r²SCAN+rVV10 gives Co3Ag2PdSb6 [R-3] a volume of 19.2 Å³/atom.
r²SCAN predicts that the (110) surface of NbV4Fe5 [P4/mmm] (4.0 Å film) (remark: doubtful) has a calculated band gap of 0.00 eV.
rVV10 predicts that In4Se3S [P2/m] has a lowest optical phonon at the zone centre (negative if imaginary) of 16.63 cm⁻¹.
HSE gives zinc-blende magnesium selenide [F-43m] a calculated widest gap near the Fermi level of 3.667 eV and a calculated gap between filled and empty levels of 3.667 eV. When it is measured, the band gap is 4.05 eV (zinc blende, 300 K).
GGA-PBEsol predicts that substitutional Cr on the Cu site in α-copper gallium oxide (25% Cr substitution) has a net spin moment of the cell of 4.971 μB and a largest spin moment on one atom of 3.254 μB.
vdW-DF-cx predicts that the (010) surface of La2PdCu [Amm2] (t_film = 5.9 Å) has a density of states within about 0.2 eV of the Fermi level of 1.110 states/eV per atom.
r²SCAN+D3(BJ)-ATM predicts that a neutral Se vacancy defect (site 1 of 5) in ordered Hf0.8Ti0.2Se2 [P-3m1] (relative to the pure elements, supercell of 45 atoms) (remark: doubtful: it includes the strain energy of another functional's geometry) has a formation energy of 4.07 eV.
HSE predicts that a neutral P vacancy defect (site 3 of 3) in ordered GaP0.75Sb0.25 [P3m1] (supercell size: 32 atoms) (remark: doubtful) has a net spin moment of the cell of 0.500 μB and a largest spin moment on one atom of 0.095 μB.
GGA-PBEsol gives substitutional Na on the Sr site in Sr2Zn4AlSn3 [P-4m2] (sublattice concentration 1/8) a substitution energy of 1.57 eV.
TM predicts that a neutral N-on-C antisite in Mg2Zr4CN [P-3m1] (32-atom cell) has a density of states within about 0.4 eV of the Fermi level of 0.650 states/eV per atom.
r²SCAN predicts that substitutional Ga on the Zn site in Pt2CuZn [P4/mmm] (sublattice concentration 1/8) has a lattice constant a of 3.963 Å, a lattice constant c of 3.519 Å, a mean distance from the doped site to its 12 nearest neighbours of 2.701 Å and a change in volume per atom of 0.176 %.
r²SCAN predicts that substitutional Pb on the Pt site (8-fold site) in Pt2Te [C2/m] (sublattice concentration 1/24) has a lattice constant a of 12.24 Å, a lattice constant b of 3.854 Å, a lattice constant c of 5.276 Å, a mean distance from the doped site to its 8 nearest neighbours of 3.029 Å and a change in volume per atom of 4.650 %.
GGA-PBEsol predicts that MgMn2F6 [R-3] (remark: without LO-TO splitting) has a highest zone-center phonon frequency of 506 cm-1.
GGA-PBEsol gives the (010) surface of TiVO4 [Pmc21] (8.7 Å film) a density of states within about 0.2 eV of the Fermi level of 0.201 states/eV per atom, a spin polarisation near the Fermi level of 98.11 % and a largest spin moment on one atom of 0.762 μB.
mBEEF predicts that Ga4Ge2SeS [I-4] (remark: doubtful: the cell isn't fully relaxed) has a mean electron effective mass of 0.06 m_e.
BEEF-vdW gives Fe4CoAl5 [P4/mmm] a density of states within about 0.4 eV of the Fermi level of 0.971 states/eV per atom, a spin polarisation near the Fermi level of -56.35 % and a largest spin moment on one atom of 0.752 μB.
GGA-PBEsol gives Ba2CuGa7 [C222] a density of states within about 0.4 eV of the Fermi level of 0.355 states/eV per atom.
r²SCAN predicts that substitutional P on the S site (site 3 of 4) in Ti2Sn2S5Se3 [Cm] (sublattice concentration 1/10) has a lattice constant a of 12.59 Å, a lattice constant b of 7.520 Å, a lattice constant c of 7.056 Å, a mean distance from the doped site to its 3 nearest neighbours of 2.558 Å and a change in volume per atom of 0.187 %.
GGA-PBEsol predicts that substitutional Pb on the Sn site in Cd2SnSiAs4 [I-4] (sublattice concentration 1/4) has a substitution energy of 0.66 eV.
MS-B86bl predicts that the (11-20) surface of Hf4C3 [R-3m] (8.2 Å film) has a work function of 3.12 eV.
MACE-MPA-0 (machine-learned potential) gives TiTaNbMo5 [Immm] an energy of mixing from TiTa2Mo5 and TiNb2Mo5 in the I4/mmm structure of 0.563 meV/atom.
r²SCAN gives Mg3RhAg2 [P-3m1] a density of states within about 0.4 eV of the Fermi level of 0.312 states/eV per atom.
MACE-MPA-0 (machine-learned potential) gives the (100) surface of LuCoH3 [Cmcm] (t_film = 5.3 Å) a surface energy of 1.27 J/m2.
r²SCAN predicts that Hf substituting for In (site 2 of 3) in Pt3In2 [P63/mmc] (1 in 16) has a substitution energy of -1.07 eV.
PET-OMAD-S (machine-learned potential) gives ordered MgZr0.5Ti0.5 [P4mm] an elastic constant C11 of 113.2 GPa, an elastic constant C12 of 3.35 GPa, an elastic constant C13 of 41.59 GPa, an elastic constant C33 of 71.41 GPa and an elastic constant C44 of 46.57 GPa.
HSE predicts that the (101) surface of Ag4CuZn5 [P4/mmm] (t_film = 11.5 Å) has a work function of 4.21 eV.
SCAN+rVV10 predicts that substitutional Pb on the Li site (site 1 of 2) in Li2MgMnF6 [R3] (sublattice concentration 1/8) has a net spin moment of the cell of 19 μB and a largest spin moment on one atom of 4.604 μB.
r²SCAN gives Ga3AlPAs3 [P3m1] a lattice constant a of 3.959 Å and a lattice constant c of 13.05 Å.
GGA-PBEsol gives substitutional Zn on the Mg site (4-fold site) in Mg9Si5 [P63/m] (sublattice concentration 1/18) a density of states within about 0.4 eV of the Fermi level of 0.131 states/eV per atom.
r²SCAN gives a neutral Al vacancy defect (next to 5 Ag, 3 Al and 4 Cu) in Ag2CuAl4 [Imm2] (supercell size: 35 atoms) a density of states within about 0.4 eV of the Fermi level of 0.321 states/eV per atom.
HSE gives the (010) surface of LaCuO3 [Ama2] (19.0 Å film) an ionization energy of 5.65 eV.
SCAN+rVV10 predicts that neutral antisite S on the Se sublattice in ordered SnS1.6Se0.4 [P-3m1] (relative to the pure elements, supercell of 45 atoms) (remark: doubtful: it includes the strain energy of another functional's geometry) has a formation energy of -0.32 eV.